Formula  Space group  Theory  Formation energy [eV per atom]
K3Sb7  R3m  r2SCAN+rVV10  -0.30
Mg4P2Te  I-4m2  DFT-HSE06  -0.78
BaCdOS  Pnma  DFT-r2SCAN  -1.87
Ba4SbTe2F7  R3m  HSE06+D3  -3.22
YZn2SbO6  R3  DFT-HSE06  -2.05
Cu2CrSnS4  I-42m  r2SCAN+rVV10  -0.48
K3VO4 (potassium orthovanadate)  I-43m  r2SCAN+rVV10  -2.34
MgPdAl  P4/nmm  DFT-r2SCAN  -0.47